{"formula": "non-crystalline Ga-Zn oxide of metal composition Ga:Zn = 2:1", "case": "O atom (bonded to 2 Ga and 1 Zn; 2.62 Å from the defect) at an O vacancy (charge 0; the missing O was bonded to 3 Ga; nearest metals Ga at 1.6 Å, Ga at 1.7 Å, Ga at 2.4 Å, Ga at 2.8 Å and Zn at 3.1 Å)", "xc": "LAK on r2SCAN geometries", "remark": "such values missed their lab check; a learned potential made the glass; includes a lasting rearrangement of the glass", "quadrupole coupling C_Q of ¹⁷O [MHz]": 4.90}
{"formula": "8-formula-unit SrTiO3 perovskite supercell with 3 Sn substituted for Ti", "case": "one quasi-random cell, stress-free, space group P1, pseudocubic axes a ≤ b ≤ c", "xc": "r2SCAN+rVV10", "remark": "not checked against measurements; functionals disagree on how polar it is; the cell is polar, so this may be a frozen ferroelectric's response; omits the quantum motion that keeps real SrTiO3 non-polar; includes local shifts around the defects", "ionic polarization from formal charges [μC/cm²]": 6.8}
{"formula": "bond-breaking attack of HF with H3O⁺ on the Si–Si bond of the Si model cluster SiH(SiH3)2-SiH3 in water", "case": "3 further explicit waters, etchant at 1 mol/L, its parts already together, associative path", "xc": "r2SCAN-D4/SMD//B3LYP-D4", "remark": "this method missed its lab check", "Gibbs energy barrier at 25 °C (largest rise from the reactants or any minimum reached first) [kJ/mol]": 152.4, "log10 of the Eyring rate per bond in s⁻¹ (25 °C, 1 mol/L of preassociated etchant)": -13.9}
{"formula": "non-crystalline InGaZnO4", "case": "In atom (with a share of the trapped electrons; neighbours O at 2.17, 2.18, 2.22 and 2.25 Å; nearest metal In at 2.94 Å; 3.19 Å from the defect) at interstitial H (charge -1; as a hydroxyl; nearest metals Zn at 2.2 Å, Ga at 2.2 Å, Ga at 2.6 Å, Zn at 2.8 Å and In at 3.1 Å)", "xc": "r2SCAN", "remark": "not checked against measurements; a learned potential made the glass; metals trap two of the electrons, and in HSE06 such forms are almost never as stable as charge +1; includes a lasting rearrangement of the glass; without the cell's charged background, about 0.2 eV higher per unit of positive charge; with the core hole its sign may differ", "initial-state In 1s binding-energy shift (relative to its element's mean in the defect-free film) [eV]": 0.45, "initial-state In 1s binding-energy shift (relative to the same atom without the defect) [eV]": 0.49}
{"formula": "Si–N bond-breaking reaction between H2PO4⁻ and a cluster mimicking silicon nitride (SiF3-N(SiH3)2) under aqueous conditions", "case": "3 further explicit waters, etchant at 1 mol/L, associative path", "xc": "ωB97M-V/C-PCM//B3LYP-D4", "remark": "this method missed its lab check; the vibrations don't confirm a saddle", "Gibbs energy of the fifth transition state relative to the separated reactants (H transfer, 25 °C) [kJ/mol]": -13.8}
{"formula": "the reaction TiF4* + SiI3* → TiF3* + SiFI3* on Si-terminated C49-TiSi2(021) (axes a < c < b)", "xc": "harmonic transition-state theory on r2SCAN+rVV10//rev-vdW-DF2", "remark": "the same calculation in rev-vdW-DF2 missed its lab check on barriers; the surface itself rearranges; an adsorbate has partly split; further bonds break past the saddle", "log10 of the forward rate constant in s⁻¹ (200 °C, per site at unit coverages)": 9.4, "log10 of the forward rate constant in s⁻¹ (300 °C, per site at unit coverages)": 9.8, "log10 of the forward rate constant in s⁻¹ (400 °C, per site at unit coverages)": 10.2}
{"formula": "CHC* adlayer on TiSi(210) (Si termination, b < c < a)", "case": "0.97 nm² cell", "xc": "rev-vdW-DF2", "remark": "not checked against measurements; the surface itself rearranges; lies above a mixture of thinner and denser layers in rev-vdW-DF2", "mean formation energy per adsorbate (5.1 per nm², against CH4(g) and H2(g)) [eV]": 3.04}
{"formula": "COH* → OH* + C* on Ru/Si-terminated RuSi(110) (CsCl structure)", "xc": "harmonic transition-state theory on RPBE//rev-vdW-DF2", "remark": "the surface itself rearranges", "log10 of the forward rate constant in s⁻¹ (200 °C)": 0.9, "log10 of the forward rate constant in s⁻¹ (300 °C)": 3.0, "log10 of the forward rate constant in s⁻¹ (400 °C)": 4.4}
{"formula": "acac adsorbed on Cu(111)", "case": "acac: acetylacetonate", "xc": "RPBE//rev-vdW-DF2", "remark": "the same calculation in rev-vdW-DF2 missed its lab check", "formation energy (against CH4(g), H2O(g) and H2(g)) [eV]": 7.05}
{"formula": "H3O⁺-assisted cleavage of the Si–O bond by H3PO4 in water for the Si(OSiH3)2(OH)-OSiH3 cluster model of SiO2", "case": "3 further explicit waters, etchant at 1 mol/L, its parts already together, associative path", "xc": "r2SCAN-D4/SMD//B3LYP-D4", "remark": "this method missed its lab check", "Gibbs energy barrier at 25 °C (largest rise from the reactants or any minimum reached first) [kJ/mol]": 63.9, "log10 of the Eyring rate per bond in s⁻¹ (25 °C, 1 mol/L of preassociated etchant)": 1.6}
{"formula": "gas-phase ion-pair formation e⁻ + Ru(Me-amd)2(CO)2 → Ru(Me-amd)(CO)2⁺ + Me-amd⁻ + e⁻", "case": "Me-amd: N,N'-dimethylacetamidinato", "xc": "r2SCAN-D4//ωB97X-D3(BJ)", "remark": "not checked against measurements; a ground state's spin is unsure", "thermochemical threshold energy at 0 K [eV]": 8.49}
{"formula": "monolayer of MoS2, then modified (S replaced by O: 0.7 per nm²)", "case": "recoil ejection of O from the surface, kick along the outward normal to the O atom, which has 3 O-Mo bonds to the surface and lies 0.54 Å below the highest atom, 1.40 nm² cell at 0 K", "xc": "PBEsol on r2SCAN geometries", "remark": "not checked against measurements", "frozen-atom removal energy (to take neutral O far away with every atom frozen) [eV]": 7.63}
{"formula": "Si surface vacancy on CaSi2(0001) (R-3m, Si-terminated)", "case": "ideal cut, lowest-energy termination", "xc": "PBEsol", "remark": "the same calculation in r2SCAN missed its lab check on pure metals' adatoms; this ideal face wouldn't be stable in equilibrium", "migration barrier [eV]": 0.03, "activation energy of diffusion, formation plus migration (stoichiometric crystal at 300 °C) [eV]": 1.17}
{"formula": "the gas-phase reaction MgCp(vinyl) → MgCp + vinyl", "xc": "PBE0-D3(BJ)", "Mg-C distance to the leaving ligand in the reactant [Å]": 2.067, "total Wiberg-Mayer bond order to the leaving ligand": 0.55, "relaxed force constant of the bond that breaks [N/m]": 174, "Bader charge on the leaving ligand in the reactant [e]": -0.79, "electronic dissociation energy to unrelaxed fragments [kJ/mol]": 326}
{"formula": "Os", "sg": "P63/mmc, #194", "case": "substrate-free layer, 1.51 nm thick, parallel to the (0001) plane, 7 atomic layers, 300 K, current along [1-100]", "xc": "r2SCAN", "remark": "not checked against measurements", "ballistic conductance per width (Fermi level shifted by -0.2 eV) [G₀/nm]": 25.2, "ballistic conductance per width (Fermi level shifted by -0.1 eV) [G₀/nm]": 25.2, "ballistic conductance per width (Fermi level shifted by +0.1 eV) [G₀/nm]": 26.7, "ballistic conductance per width (Fermi level shifted by +0.2 eV) [G₀/nm]": 26.5}
{"formula": "bixbyite In2O3", "sg": "Ia-3, #206", "case": "diffusion of interstitial H, path: the lowest for long-range travel, charge +1", "xc": "r2SCAN", "remark": "not checked against measurements", "migration barrier [eV]": 0.81, "migration volume (positive if pressure raises the barrier) [Å³]": 1.5, "slope of the migration barrier with tensile biaxial strain in the (001) plane (minimum over orientations) [meV/%]": -55, "slope of the migration barrier with tensile biaxial strain in the (001) plane (maximum over orientations) [meV/%]": 31, "slope of the migration barrier with tensile strain under uniaxial stress along [110] (minimum over orientations) [meV/%]": -37, "slope of the migration barrier with tensile strain under uniaxial stress along [110] (maximum over orientations) [meV/%]": 22}
{"formula": "low-cristobalite SiO2 (101) facet carrying trimethylsilyloxy groups at 2.4/nm² and OH at 2.4/nm²", "case": "F atom (in F2N; bonded to N; one of 2 alike) of reacted NF3 (split into CH3F2N (with CH3 from the slab, with no bond to the surface) and F (on Si)), coverage 0.61 per nm²", "xc": "PBEsol ΔSCF on r2SCAN+rVV10 geometries", "remark": "its lab check passed, but had no case like this; one of several forms of this termination; other products may be lower", "core-level F 1s binding energy (from the vacuum level of the adsorbate-free surface, calibrated to one measured line) [eV]": 691.56}
{"formula": "Si–O bond cleavage by aqueous H2F3⁻ in the low-k organosilicate cluster model Si(OSiH3)2(CH3)-OSiH3", "case": "3 further explicit waters, etchant at 1 mol/L, associative path", "xc": "ωB97M-V/SMD//B3LYP-D4", "remark": "this method missed its lab check; in ωB97M-V/SMD it lies below a neighboring minimum, so is no barrier from that side", "Gibbs energy of the second transition state relative to the separated reactants (Si-O breaks and 2 H transfers, 25 °C) [kJ/mol]": 60.0}
{"formula": "PFO adsorbed on Mo(110)", "xc": "r2SCAN+rVV10//rev-vdW-DF2", "remark": "the same calculation in rev-vdW-DF2 missed its lab check", "formation energy (against H2O(g), PH3(g), HF(g) and H2(g)) [eV]": -3.24}
{"formula": "the reaction CH3CH(CH)NCHCNC(CH2)CH2* + O* → CH3CH(C)NCHCNC(CH2)CH2* + OH* on Ni(111)", "xc": "rev-vdW-DF2", "remark": "this method missed its lab check", "activation barrier from the separately adsorbed reactants [eV]": 1.33}
{"formula": "isolated system of one neutral hydrogen atom and one neutral bromine atom", "case": "lowest electronic state found, relative to the separate atoms", "xc": "scalar-relativistic PBE0", "remark": "not checked against measurements", "interaction energy (0.6 Å apart) [eV]": 47.82, "interaction energy (0.7 Å apart) [eV]": 26.38, "interaction energy (0.8 Å apart) [eV]": 13.44, "interaction energy (0.9 Å apart) [eV]": 5.665, "interaction energy (1 Å apart) [eV]": 1.056, "interaction energy (1.1 Å apart) [eV]": -1.598}
{"formula": "clean (111) surface of iridium", "case": "N atom (bonded to H and 2 C, and to Ir of the surface) of intact adsorbed HNMe2, coverage 0.98 per nm²", "xc": "r2SCAN+rVV10", "bond length N-H [Å]": 1.02, "bond length N-C [Å]": 1.48, "bond length N-Ir (to the surface) [Å]": 2.18, "height above the adsorbate-free surface's top heavy atom [Å]": 2.3}
{"formula": "monoclinic (P21/c) HfO2 with Si on 6.25% of the cation sites", "case": "clamped to the polar phase's (111) plane at -3% biaxial strain, in its own lowest orientation, one quasi-random Hf30Si2O64 cell", "xc": "r2SCAN+rVV10", "remark": "the monoclinic phase is strongly distorted", "mean Bader charge of Si [e]": 3.31, "mean Bader charge of Hf [e]": 2.72, "mean Bader charge of O [e]": -1.38}
{"formula": "P at the (21-31) twin boundary in hcp Ru", "case": "one solute atom per 0.93 nm²", "xc": "r2SCAN", "remark": "not checked against measurements; the host has moments that may be an artifact", "free-surface segregation energy from a substitutional site in bulk Ru (negative if bound) (solute left where the cleavage finds it) [eV]": -3.24}
{"formula": "β-Si3N4(0001) with 6.0 NH2/nm² and 6.0 NH/nm²", "case": "band of the less bonded N-H stretch of hydrogen-bonded NH2 bonded to Si (one mode per cell) at the reacting site after the step N-H* + Hf(NMe2)4 → N-Hf(NMe2)3* + HNMe2, 1.5 nm² cell", "xc": "rev-vdW-DF2", "remark": "such values missed their lab check in r2SCAN+rVV10; the product may have lower forms", "harmonic wavenumber [cm-1]": 3467}
{"formula": "homogeneous gas-phase conversion of TiF4 to Ti(N(CH3)2)F3 by ligand exchange with Al(N(CH3)2)3 releasing Al(N(CH3)2)2F", "xc": "ωB97X-D3(BJ)", "Ti-F distance (reacting bond in the first reactant) [Å]": 1.74, "Ti-F Mayer bond order (reacting bond in the first reactant)": 0.98, "Hirshfeld charge on the Ti in the first reactant [e]": 0.84, "Al-N distance (reacting bond in the second reactant) [Å]": 1.78, "Al-N Mayer bond order (reacting bond in the second reactant)": 1.11, "Hirshfeld charge on the Al in the second reactant [e]": 0.58}
{"formula": "cubic SrTiO3", "sg": "Pm-3m", "case": "Y on Ti's site", "xc": "r2SCAN", "unpaired electrons (charge 0)": 1, "unpaired electrons (charge -1)": 0.0}
{"formula": "gas-phase reaction CdMe2 + NH3 → CdMe(NH2) + CH4", "xc": "PBE0-D3(BJ)", "remark": "not checked against measurements; a structure keeps a stray imaginary mode; the barrier from the reactants' complex may be much higher", "activation enthalpy at 298 K (one step, from separated reactants) [kJ/mol]": 112.5, "activation entropy at 298 K and 1 bar (one step, from separated reactants) [J/(mol K)]": -118}
{"formula": "a 4-atom Rh cluster on bare rutile TiO2(110)", "case": "lowest form found, unreacted with the surface", "xc": "rev-vdW-DF2", "remark": "the same calculation in r2SCAN+rVV10 missed its lab check; depends on the slab's thickness", "binding energy per atom against isolated adatoms (positive if bound) [eV]": 1.12, "energy to detach one atom as an isolated adatom [eV]": 1.94, "energy per atom relative to the bulk metal [eV]": 2.15, "binding energy per atom against free atoms (positive if bound) [eV]": 3.96, "energy to split into adsorbed clusters of 2 and 2 atoms [eV]": 1.65}
{"formula": "Si", "case": "C–vacancy pair (CSi–VSi), net spin 1 μB at charge -1 and 0 μB at charge -2", "xc": "r2SCAN", "remark": "the spin is unsure; one charge would lose its carrier to a band; such barriers missed their lab check, and real ones can be far lower", "classical capture barrier from the configuration-coordinate curves (electron capture at charge -1) [eV]": 0.09, "Marcus capture barrier (electron capture at charge -1) [eV]": 0.06}
{"formula": "an isolated pair of neutral Cu and Ga atoms", "case": "lowest electronic state found, relative to the separate atoms", "xc": "scalar-relativistic r2SCAN", "remark": "not checked against measurements", "interaction energy (0.25 Å apart) [eV]": 9294.7, "interaction energy (0.3 Å apart) [eV]": 6071.0, "interaction energy (0.35 Å apart) [eV]": 4103.8, "interaction energy (0.4 Å apart) [eV]": 2760.3, "interaction energy (0.45 Å apart) [eV]": 1918.0, "interaction energy (0.5 Å apart) [eV]": 1378.8}
{"formula": "gas-phase reaction HfBr3 → HfBr2 + Br", "xc": "RPBE//PBE0-D3(BJ)", "remark": "not checked against measurements", "reaction enthalpy at 298 K [kJ/mol]": 412.4}